First-principles data

We ran GFN1-xTB (tight binding) on GeSi<sub>2</sub> in P-3m1 ((0001) biaxial strain, ε<sub>∥</sub> = +2%, ε<sub>⊥</sub> = 0) and found that its directionally averaged hole effective mass (harmonic mean) is 0.313 mₑ, its E<sub>strain</sub> is 10.20 meV per atom and its mean in-plane stress (negative in compression) is 3.374 GPa.

We ran DFT (r2SCAN) on In<sub>4</sub>GaAlP<sub>6</sub> in Cm (uniaxial strain ε = -1.5% along [100]) and found that its directionally averaged hole effective mass (harmonic mean) is 0.228 mₑ.

When YOCl in Cmme (keeping the NdOCl lattice) is calculated with DFT (PBEsol) (remark: doubtful), the directionally averaged hole effective mass (harmonic mean) is 0.916 mₑ.

We ran PBE+D3 on Sn3S2Se4 in P3m1 and found that its directionally averaged hole effective mass (harmonic mean) is 0.640 mₑ.

We ran DFT (PBEsol) on HfSnO<sub>4</sub> in P2/c and found that its directionally averaged hole effective mass (harmonic mean) is 1.931 mₑ.

When PbSO<sub>4</sub> in Pmn2<sub>1</sub> is calculated with DFT (PBE) (remark: doubtful), the directionally averaged hole effective mass (harmonic mean) is 0.812 mₑ.

When GeSi<sub>3</sub>O<sub>8</sub> in P3 (uniaxial strain ε = +1.6% along [0001]) is calculated with PBE+D3(BJ), the directionally averaged hole effective mass (harmonic mean) is 1.937 mₑ.

When In<sub>2</sub>Ge<sub>2</sub>O<sub>5</sub> in P-3m1 is calculated with DFT (PBE), the directionally averaged hole effective mass (harmonic mean) is 1.195 mₑ.

We ran DFT (PBE) on Al<sub>2</sub>PCl in P-6m2 and found that its directionally averaged hole effective mass (harmonic mean) is 0.802 mₑ.

We ran MS2 on Pb<sub>2</sub>TiSnO<sub>6</sub> in Amm2 (sheared by +6.75% between the [001] and [010] axes) (remark: doubtful) and found that its directionally averaged hole effective mass (harmonic mean) is 0.731 mₑ.

When Pb<sub>2</sub>AlNbO<sub>6</sub> in P4/mmm is calculated with DFT (PBE), the directionally averaged hole effective mass (harmonic mean) is 0.478 mₑ.

When corundum-type In2O3 in R-3c is calculated with DFT (r2SCAN) (remark: doubtful), the directionally averaged hole effective mass (harmonic mean) is 1.633 mₑ.

We ran PBEsol+U on CdZnW2O8 in P2 (-0.8% biaxial strain in the (100) plane) (remark: doubtful) and found that its directionally averaged hole effective mass (harmonic mean) is 1.176 mₑ.

We ran BLYP on cubic perovskite PbSnO<sub>3</sub> (at 3 GPa) (remark: doubtful) and found that its directionally averaged hole effective mass (harmonic mean) is 1.553 mₑ.

When Rb<sub>4</sub>SnO<sub>4</sub> in P-1 (uniaxial strain ε = +1% along [100]) is calculated with WC (remark: doubtful), the directionally averaged hole effective mass (harmonic mean) is 2.671 mₑ.

We ran DFT (r2SCAN) on SrTi<sub>2</sub>GeO<sub>6</sub> in P4/mmm (remark: doubtful) and found that its directionally averaged hole effective mass (harmonic mean) is 1.295 mₑ.

We ran r2SCAN+D3(BJ) on K<sub>2</sub>CuBiI<sub>6</sub> in Fm-3m and found that its directionally averaged hole effective mass (harmonic mean) is 0.344 mₑ.

We ran vdW-DF on GeSi<sub>2</sub>N<sub>4</sub> in P2<sub>1</sub>/m and found that its directionally averaged hole effective mass (harmonic mean) is 1.134 mₑ.

We ran DFT (r2SCAN) on Ge3SiO8 in P2/m and found that its directionally averaged hole effective mass (harmonic mean) is 1.293 mₑ.

When hexagonal BN ([11-20] axis strained by +1.6%, remaining dimensions unchanged) is calculated with DFT (PBEsol) (remark: doubtful), the directionally averaged hole effective mass (harmonic mean) is 0.949 mₑ.

When ScBO<sub>3</sub> in R-3c (keeping the AlBO<sub>3</sub> lattice) is calculated with BLYP, the directionally averaged hole effective mass (harmonic mean) is 1.329 mₑ.

We ran PBE+D3 on In₈TeSSe₆ in R3m, no. 160 and found that its directionally averaged hole effective mass (harmonic mean) is 0.123 mₑ.

When As<sub>3</sub>N<sub>5</sub> in Imm2 (biaxial ε<sub>∥</sub> = +1.2%, (100) plane) is calculated with r2SCAN+rVV10, the directionally averaged hole effective mass (harmonic mean) is 1.373 mₑ, the E<sub>strain</sub> is 1.497 meV per atom and the mean in-plane stress (negative in compression) is 2.166 GPa.

When tetragonal SrZrO<sub>3</sub> in I4/mcm (uniaxial strain ε = -0.8% along [001]) is calculated with DFT (PBE) (remark: doubtful), the directionally averaged hole effective mass (harmonic mean) is 2.463 mₑ.

We ran DFT (PBE) on Hf<sub>2</sub>SnGeO<sub>8</sub> in Cmmm (biaxial ε<sub>∥</sub> = -0.5%, (001) plane) and found that its directionally averaged hole effective mass (harmonic mean) is 1.751 mₑ.

When Zn2HfSnO6 in R3 is calculated with r2SCAN+rVV10 (remark: doubtful), the directionally averaged hole effective mass (harmonic mean) is 3.318 mₑ.

We ran DFT (PBE) on AlBAsSb in R3m and found that its directionally averaged hole effective mass (harmonic mean) is 0.201 mₑ, its isotropic shear modulus μ (Hill approximation) is 52.99 GPa, its Young's modulus (Voigt–Reuss–Hill average) is 129.2 GPa, its elastic constant C<sub>11</sub> is 153.8 GPa and its elastic constant C<sub>12</sub> is 36.97 GPa.

We ran DFT (r2SCAN) on SnSi<sub>6</sub>C<sub>7</sub> in R3m and found that its directionally averaged hole effective mass (harmonic mean) is 0.603 mₑ.

We ran r2SCAN+D3(BJ) on CdZn3S2Se2 in R3m and found that its directionally averaged hole effective mass (harmonic mean) is 0.332 mₑ.

When Sc<sub>3</sub>Ga<sub>2</sub>AlN<sub>6</sub> in C2/m is calculated with DFT (PBEsol), the directionally averaged hole effective mass (harmonic mean) is 0.543 mₑ.

As measured, unstrained GaN (P63mc) has a hole mass of 0.6 m_e (density-of-states). When GaN (biaxial ε<sub>∥</sub> = -2%, (0001) plane) is calculated with AM05, the directionally averaged hole effective mass (harmonic mean) is 0.429 mₑ, the E<sub>strain</sub> is 12.02 meV per atom and the mean in-plane stress (negative in compression) is -8.816 GPa.

We ran DFT (PBEsol) on ScIn2GaO6 in R3 (+1.5% biaxial strain in the (0001) plane) and found that its directionally averaged hole effective mass (harmonic mean) is 1.701 mₑ, its E<sub>strain</sub> is 5.343 meV per atom and its mean in-plane stress (negative in compression) is 5.065 GPa.